Calculations on CrNiIr$_2$ (Pmmm, orthorhombic) with DFT (r2SCAN) yield a bulk modulus K of 253 GPa.
With r2SCAN+rVV10, we obtain for EuYAuTe$_3$ (Cmcm, orthorhombic) a m$_e$*[100] of 0.34 m0, a b-axis electron effective mass of 0.74 m0 and an electron effective mass along [001] of 0.88 m0.
With r2SCAN+rVV10, we obtain for C$_{14}$H$_8$Se$_2$ (P2$_1$/c, monoclinic) a C$_{44}$ of 9.3 GPa, a C$_{55}$ of 3.9 GPa, a C$_{66}$ of 8.6 GPa, a C$_{15}$ of 6.5 GPa, a C$_{25}$ of -0.8 GPa and a C$_{35}$ of -1.4 GPa.
With DFT (r2SCAN), we obtain for Sc$_2$MoGa$_5$ (I4mm, tetragonal) a Sc 3d orbital occupancy per atom of 2.0, an occupied Sc 3d band center relative to the Fermi level of -2.27 eV, a Mo 4d orbital occupancy per atom of 5.5, an occupied Mo 4d band center relative to the Fermi level of -2.01 eV, a Ga 4s orbital occupancy per atom of 1.0 and an occupied Ga 4s band center relative to the Fermi level of -6.93 eV.